Formula & Symmetry & Method & Bulk modulus [GPa] \\
\hline
tetragonal Pt3Al & P4/mbm & r²SCAN & 242 \\
AcN & Fm-3m & r2SCAN+rVV10 & 113 \\